Calculated properties

At the r2SCAN meta-GGA level, a (101) slab of BiNbReO₆ in P2₁, #4 shows a surface energy per unit area of 0.93 J m-2.
At the r2SCAN+DMFT at 600 K with a fixed double counting, paramagnetic level, Hf₂Ti₃Fe₆Co₂Sn₃ in R3̄m, #166 (double counting: fixed, bands: r2scan, kelvin: 600) shows an energy gap from paramagnetic DMFT of 0.0 eV, a maximum persistent local moment μ_loc (one Cartesian component, paramagnetic DMFT) of 0.44 Bohr magnetons and a largest unscreened (instantaneous) local moment along one axis within DMFT of 1.68 Bohr magnetons.
According to r2SCAN meta-GGA, Nd₂CuRhO₆ in P2₁/c, #14 has a cell volume per atom of 11.9 Å³/atom.
At the r2SCAN+U level, NiSc₃O₆ in P1, #1 (remark: the magnetic order is undecided) shows a maximum local magnetic moment of 1.69 Bohr magnetons, a magnetisation μ_0M of 0.10 T and an energy by which FM order is favored over the best competing order of 0.0 meV per magnetic atom.